Computed values

Calculations on In5PAs2Sb2 in Imm2 (+1.2% shear strain between [100] and [001]) with SCAN0 (remark: doubtful: the step to a band edge, which was taken from another method's bands, may not hold here) yield a computed band-gap energy of 0.88 eV.